* O moving by the Si⁰-Si²⁺-O route (entry no. 30, 2.39 Å Si-Si bond, 141° Si-O-Si bridge) in model A of the SiO2-on-Si(001) interface with +3.0% applied strain: HSE06 (CP2K, on a learned potential's structure) reaction energy ΔE for the diffusion step 5.21 eV
* Mg diffusion hop via O-Sn-O, with Sn on the Si⁴⁺ site, in SiO2/Si(110) interface model A (around site 20, ∠Si-O-Si = 139° and 135°): r2SCAN (VASP, on a learned potential's structure, repeats: 2x1x1, spin orbit: False) formation energy E_f relative to the atom in bulk crystalline Si -5.72 eV
* oxygen on a monolayer of Rh on Pt(111), after 300 L of O2 at 600 K: BEEF-vdW (VASP) E_ads of the last O atoms -1.44 eV, mean adsorption energy of oxygen -1.82 eV
* P dopant occupying Si site 4 in plane 2 of an amorphous Ti0.33Si0.67 contact to Si (1 Ti and 4 Si nearest neighbors, sample 2): r2SCAN (VASP, relaxed, k points: 4) segregation energy relative to the bulk -0.44 eV, electron Schottky barrier shift Δφ_Bn -0.147 eV, excess volume introduced by the dopant -3.65 Å³
* oxygen on Ru(0001), after 14 L of O2 at 400 K: kinetic Monte Carlo on BEEF-vdW (VASP, hop ceiling: 3, lattice side: 96) Θ(O) 0.67 ML
* substitutional Se on Si site 2 of plane 2, with 4 Si nearest neighbors, in sample 4 of an amorphous Ni0.50Si0.50 contact to Si: r2SCAN (VASP, unrelaxed, k points: 4) segregation energy relative to the bulk -1.30 eV, electron Schottky barrier shift Δφ_Bn -0.755 eV
* ruthenium (21-30) grain boundary containing interstitial sulfur (site 1) and interstitial oxygen (site 3): r2SCAN meta-GGA excess volume 0.764 Å, grain boundary specific resistivity 1.185 fΩ m²
* In for Si in plane 3 (site 4, with 4 Si as neighbours) at a contact of amorphous Ti0.33Si0.67 on Si, sample 2: a tunnelling model on HSE06 + SOC log₁₀(ρ_c in Ω·cm²) -9.23